Calculated properties

formula; space group; method; remark; mixing energy relative to AuAlS₂ and AuAlSe₂ in the Pccm structure [meV atom⁻¹]
AuAlSeS; Pma2; LDA; doubtful: it includes the strain energy of another functional's geometry; 0.607